We ran rev-vdW-DF2 on interstitial oxygen just below the ruthenium (10-11) surface (1.5 O atoms/nm², most stable site 2.15 to 4.3 Å deep) (remark: this method missed its lab check on pure metals) and found that its absorption energy (μ_O = E(H2O) − E(H2), gas-phase references, exothermic negative) is 3.37 eV and its energy relative to the adsorbed state O* is 4.05 eV.
When the Cr-Zn pair (Cr_i–Zn_Si) in Si (charge -1, spin 5/2, about C3v symmetry, nucleus: Si with 3 Si at 2.34 to 2.38 Å, 1 Zn at 2.45 Å and 1 Cr at 2.68 Å, 2.68 Å from the atom with the most spin, mean of 3 alike) is calculated with r²SCAN on HSE06 geometries (remark: rough, as it's sensitive to the k-mesh; the isotropic part lacks core polarization), the isotropic part of the ²⁹Si hyperfine tensor is 4.80 MHz and the ²⁹Si anisotropic hyperfine parameter b (with A∥ = a + 2b) is -1.90 MHz.
When the N-Mg pair (N_C–Mg_Si) in 4H-SiC (4H polytype, charge +1, spin 1, on the hexagonal site of C and the quasi-cubic site of Si, about Cs symmetry) is calculated with DD-PBE0 on HSE06 geometries, the total net spin on carbon atoms is 1.81 electrons, the total net spin on magnesium atoms is 0.10 electrons, the total net spin on nitrogen atoms is 0.01 electrons and the total net spin on silicon atoms is 0.09 electrons.
We ran r²SCAN+rVV10 on monoclinic (P21/c) Hf0.75Zr0.25O2 with Mg on 3.12% of the cation sites and compensating vacancies on 1.56% of the O sites (stress-free, one quasi-random Hf23Zr8MgO63 cell) and found that its ε_r^S (static, mean) is 17.5, its smallest principal value of ε_r^S (static) is 14.7, its intermediate principal low-frequency dielectric constant at constant strain, ionic plus electronic is 18.2 and its maximum principal static dielectric constant, strain-clamped is 19.5.
When Si at the CSL interface of Ru(0001) with two graphene layers (most stable site, one solute atom per 0.82 nm², matched at 13:16 surface cells, rotated by 13.9°, graphene strained by -1% and -1%) is calculated with r²SCAN+rVV10 (remark: an idealized interface, with no sites tried inside the graphene), the d_min(Si-Ru) at the Si solute is 2.48 angstrom, the d_min(Si-C) at the Si solute is 3.19 angstrom, the Bader charge of the silicon solute is 0.34 e, the on-site moment of the Si solute by Hirshfeld population analysis is 0.00 Bohr magnetons and the Voronoi atomic volume of segregated Si is 14.6 Å^3.
When the removal of one surface atom as GaCl3(g) on GaN(0001), with NH2 on three in four of the top Ga atoms and NH3 on the rest, after adsorbing 5.7 HCl per nm² (1.05 nm² cell) is calculated with r²SCAN+rVV10 (remark: not checked against measurements; a rebuilt layer, which a real surface needn't reach; an upper bound; the polar slab has an unscreened field), the lowest removal energy found among the sites, with any ligands supplied by the surface is 3.99 eV.
We ran optB88-vdW on rev-vdW-DF2 geometries on an ordered monolayer of the phosphonic acid C6H6F9O3P (R-PO(OH)2 → RPO3H* + ½ H2, R = 1H,1H,2H,2H-perfluorohexyl) on clean Al(111) single-crystal surface (3.63 molecules per nm², 1 per cell) (remark: not checked against measurements; noisy by about 0.05 eV) and found that its bare-substrate work function is 4.23 eV.
When RhCl3 adsorbed on the Cl-precovered (5.9 nm⁻²), Al/Rh-terminated RhAl(110) surface (1.01 nm² cell) is calculated with optB88-vdW//rev-vdW-DF2 (remark: the same calculation in rev-vdW-DF2 missed its lab check on clean surfaces; an adsorbed state may be short-lived), the energy of adsorption (negative = exothermic) is -3.17 eV.
When an In atom (bonded to 5 O; 3.65 Å from the defect) at an O vacancy holding one H (charge +1; as H on metal; the missing O was bonded to 4 Zn; nearest metals Zn at 1.9 Å, Zn at 2.0 Å, Zn at 2.1 Å, Zn at 2.7 Å and Zn at 3.4 Å) in amorphous oxide of In and Zn in the atomic ratio 1:3 is calculated with r2SCAN (remark: not checked against measurements; a learned potential made the glass; without the cell's charged background, about 0.2 eV higher per unit of positive charge; with the core hole its sign may differ), the initial-state contribution to the In 1s binding energy shift from the average over In atoms in the defect-free film is 0.26 eV and the In 1s binding energy shift without final-state effects, relative to the same atom in the absence of the defect is 0.06 eV.
When a perfect crystal of fcc Ir (pulled normal to (210) at 0 K with the lateral lattice held and no shear, in its smallest cell, which allows no slip, tension positive) is calculated with r2SCAN, the normal stress σ at a strain of 0% is -0.1 GPa, the normal stress σ at a strain of 3% is 17.6 GPa, the normal stress σ at a strain of 6% is 30.7 GPa, the normal stress σ at a strain of 9% is 39.9 GPa, the normal stress σ at a strain of 12% is 45.4 GPa and the normal stress σ at a strain of 15% is 47.8 GPa.
We ran r²SCAN-D4/SMD//B3LYP-D4 on the aqueous cleavage of the Si-Si bond of SiH(OSiH3)2-SiH3 (a cluster model of silicon's native oxide) by HF2⁻ with NH4⁺ (3 further explicit waters, etchant at 1 mol/L, its parts already together, associative path) (remark: this method missed its lab check; the change with temperature is unreliable; B3LYP-D4 and ωB97M-V disagree, so the saddle may be misplaced) and found that its log10 of the per-bond transition state theory rate in s⁻¹ at 80 °C with 1 M preformed etchant complex is 0.7.
When the ligand transfer F* + SnCl4 → Cl* + SnFCl3, which hands Cl to a top Ga atom (originally bonded to 3 F and 2 O) on fluorinated β-Ga2O3(010) with 11.6 F/nm² (1.37 nm² cell) is calculated with r²SCAN+rVV10 (remark: this method missed its lab check on barriers; a higher saddle may lie on the way; a lower path may exist; a more strongly bound state lies off this path; the barrier may be largely the molecule's release from another site; the surface is metastable, as it has a lower form), the maximum energy climb along the path through desorption, from any state to a later one is 1.53 eV.
When a Ga atom (bonded to 4 O; 2.31 Å from the defect) at interstitial H (charge +1; as a hydroxyl; nearest metals Ga at 2.3 Å, Zn at 2.3 Å, Ga at 2.4 Å, Ga at 2.5 Å and In at 2.8 Å) in amorphous In-Ga-Zn-O (In:Ga:Zn = 1:4:1) is calculated with HSE06 on r²SCAN geometries (remark: such values missed their lab check; a learned potential made the glass), the ⁷¹Ga NMR quadrupolar coupling parameter C_Q is -15.2 MHz.
When a rearranged OH-bearing amorphous Al2O3 surface at an adsorbed HF coverage of 1.8 nm⁻² (1.11 nm² cell) is calculated with r²SCAN+rVV10 (remark: a rebuilt layer, which a real surface needn't reach; one patch of a glass that a learned potential made), the back bonds broken per computational cell is 2.
We ran r²SCAN ΔSCF on the H-vacancy pair (H_i–V_O) in α-BeO (charge -1, atom: Be with 4 O at 1.60 to 1.65 Å, 3.1 Å from the defect) (remark: such values missed their lab check, which had only other elements; functionals differ on Be's initial-state shifts) and found that its initial-state component of the beryllium 1s XPS chemical shift, referenced to the defect-free host is -0.73 eV and its final-state relaxation contribution to the Be 1s BE shift from the perfect-lattice value is -0.03 eV.
We ran TASK on r²SCAN+rVV10 geometries on 2H-phase MoS2 (P63/mmc) with 12.5% substitution of Re for Mo (dopant density 2.3×10²¹ cm⁻³) (bulk layered crystal, periodic array of neutral dopants, at the undoped r2SCAN+rVV10 lattice, no spin-orbit coupling) (remark: not checked against measurements) and found that its energy of the conduction valley at K relative to the valley between Γ and K (undoped host) is -0.072 eV and its change on doping in the energy of the conduction valley at K relative to the valley between Γ and K is -0.039 eV.
We ran r2SCAN on an In atom (bonded to 6 O; 2.81 Å from the defect) at interstitial H (charge -1; as H on metal; nearest metals Zn at 1.7 Å, Zn at 2.0 Å, In at 2.0 Å, In at 2.8 Å and Zn at 3.3 Å) in amorphous oxide of In and Zn in the atomic ratio 1:2 (remark: not checked against measurements; a learned potential made the glass; it may ionize in a larger cell; usually not the lowest form at this charge; without the cell's charged background, about 0.2 eV higher per unit of positive charge; with the core hole its sign may differ) and found that its initial-state contribution to the In 1s binding energy shift from the average over In atoms in the defect-free film is -0.19 eV and its In 1s binding energy shift without final-state effects, relative to the same atom in the absence of the defect is -0.06 eV.
We ran harmonic transition-state theory on rev-vdW-DF2 on the reaction Ni(iPr-amd)2* → Ni(CH3CH(CH3)NC(CH2)NCH(CH3)CH3)(iPr-amd)* + H* on Ni/Si-terminated NiSi(111) precovered with 3.9 CH3 per nm² (1.54 nm² cell, iPr-amd: N,N'-diisopropylacetamidinate) (remark: this method missed its lab check on clean surfaces' barriers; the surface itself rearranges; the layer rearranges into a higher form than its reference, and a lower one may exist; may be too fast, as any rise to the separated fragments isn't counted) and found that its log10(reaction probability per collision from the gas) at 300 °C, site blocking by the layer ignored is -14.2.
When a B atom (bonded to 3 Cl, and to Ge of the surface) of intact adsorbed BCl3 on bare Ge(100), with buckled dimers (p(2×2)) (coverage 0.78 per nm²) is calculated with r²SCAN+rVV10 (remark: partly dissociated, with a bond stretched by over 18%; at best metastable, as a reacted form is lower), the smallest bonded B–Cl distance is 1.79 angstrom, the largest bond length d(B–Cl) is 2.13 angstrom, the B–Ge(surf) bond length is 2.11 angstrom and the Δz above the uppermost heavy atom of the adsorbate-free surface is 1.4 angstrom.
We ran RPBE-D3//r²SCAN+rVV10 on acetylacetone (enol) adsorbed on fluorinated bixbyite Y2O3(111), with 9.3 F per nm² (coverage 0.52 per nm², reacted: split into C5H7O2 (on Y) and H (on O), 1 O-H bond opened) (remark: not checked against measurements; one of several forms of this termination; other products may be lower) and found that its adsorption energy of the reacted state relative to the gas-phase molecule (negative if exothermic) is -1.14 eV.
When Au_3 on F-terminated TiN(111), F filling every site of the next N layer (lowest form found, unreacted with the surface) is calculated with PBEsol (remark: the same calculation in r2SCAN+rVV10 missed its lab check; rests on an intact structure that is metastable against reacting with the surface; an idealized termination), the energy per atom above the bulk-metal reference is 2.19 eV and the per-atom atomisation energy of the adsorbed cluster into gas-phase atoms, leaving the clean slab is 1.54 eV.
When polar orthorhombic (Pca21) Hf0.5Zr0.5O2 with Mg on 3.12% of the cation sites and W on 3.12% of the cation sites (stress-free, one quasi-random Hf15Zr15MgWO64 cell, uniform polarization reversal through the tetragonal structure) is calculated with LDA (remark: not checked against measurements; the tetragonal structure is no minimum here, so the path may pass by others), the energy barrier for polarization reversal is 50.4 meV per formula unit, the reaction energy of polarization switching, E_final − E_initial, without dopant rearrangement is 0.3 meV per formula unit and the half of the polarisation reversal 2P_s along the c-axis is 56.2 μC/cm2.
We ran r²SCAN on r²SCAN+rVV10 geometries on one Ne atom in ZrSiO4 (amorphous) (at one cell's lowest site, centred 2.55 Å from the nearest atom of the undisturbed glass, closest contact Ne to O 2.64 Å) (remark: not checked against measurements; a learned potential made the glass) and found that its solution energy (relative to the free gas, negative if bound) is 0.04 eV.
We ran HISS on the H-Ti pair (H_i–Ti_Al) in AlN (net spin 0 μB at charge +2 and 1 μB at charge +1, in a metastable form at charge +1) (remark: one charge is never the lowest (negative U); the pair isn't bound at some charges; such values missed their lab check) and found that its relaxation energy in charge state +2, from the equilibrium geometry of charge state +1 is 0.96 eV, its S_HR in charge state +2, from the geometry of charge state +1 is 12, its effective phonon energy ħΩ in charge state +2, along the +2/+1 configuration coordinate is 74 meV, its relaxation energy in charge state +1, from the equilibrium geometry of charge state +2 is 0.97 eV, its S_HR in charge state +1, from the geometry of charge state +2 is 13 and its effective phonon energy ħΩ in charge state +1, along the +2/+1 configuration coordinate is 69 meV.